Simulation summary

rev-vdW-DF2 run on the reaction Rh(Me-amd)(CO)2* → Rh(CO)2* + Me-amd* on Rh(111) precovered with 15.9 Zn per nm², 1.57 nm² cell, Me-amd: N,N'-dimethylacetamidinate (remark: the saddle is mainly another motion than the bond's breaking) finished: rhodium-nitrogen distance in the activated complex (bond being broken) = 2.20 Å, magnitude of the imaginary vibrational wavenumber at the saddle point, slab kept rigid = 52 cm^-1, Bader charge on the adsorbate in the transition state (net) = -0.47 e, ΔE_ZPE‡ for the forward reaction = -0.01 eV